First-principles data

formula & case & functional & remark & result \\
\hline
a-InGaZnO4 & O atom (bonded to 1 In, 2 Ga and 1 Zn; 2.51 Å from the defect) at an O vacancy (charge +2; the missing O was bonded to 2 In and 2 Ga; nearest metals In at 2.2 Å, Ga at 2.3 Å, Ga at 2.4 Å, In at 2.7 Å and Ga at 3.3 Å) & HSE06 on r²SCAN geometries & such values missed their lab check; a learned potential made the glass & oxygen-17 quadrupolar coupling C_Q -3.70 MHz \\
bare Cu(111) & C atom (in C10H14CuO4; bonded to 3 H and C; one of 4 alike) of the adsorbed product of the step Cu(acac)2 → Cu(acac)* + acac*, coverage 1.14 per nm² & PBEsol ΔSCF on r²SCAN+rVV10 geometries & not checked against measurements; the product may have lower forms; the hole is probably overscreened in this small cell & shift in C 1s core ionisation energy (binding energy plus adsorbate-free surface work function) relative to carbon attached to 4 H in CH4 gas -1.14 eV \\